DFT results

With PBEsol ΔSCF on r2SCAN+rVV10 geometries, we obtain for a surface Ir atom (bonded to 9 Ir, and to Cl of the adsorbate; 1.2 Å below the adsorbate-free surface's top heavy atom; one of 2 alike) beside reacted SiH2Cl2 (split into ClHSi (on Ir and O), OH (with O from the slab, with no bond to the surface) and Cl (on Ir)) on Ir(111)-(2×2)-O (θ = 1/4, fcc sites) (adsorbed at an areal density of 0.98/nm²) (remark: its lab check passed, but had no case like this; other products may be lower) a BE(Ir 4f7/2) relative to the Fermi edge with single-line experimental calibration of 60.50 eV and an Ir 4f7/2 binding energy shift relative to the substrate peak of -0.31 eV.